{"formula": "α-quartz silica", "case": "N_O, substitution level 1/18", "xc": "r2SCAN", "total spin moment per cell [μB]": 1}
{"formula": "V3B2", "sg": "P4/mbm", "case": "(100) surface, 5.7 Å film", "xc": "r2SCAN", "DOS near EF (about ±0.2 eV) [states/eV per atom]": 0.822}
{"formula": "In5GaSe6", "sg": "#8", "case": "free-standing 2D crystal, 1-layer", "xc": "HSE06@PBE", "calculated min. direct gap [eV]": 2.359}
{"formula": "YMoSe3", "sg": "#156", "case": "free-standing 2D crystal, 1-layer", "xc": "PBE+D3(BJ)", "cleavage energy Ecl [J/m²]": 0.5}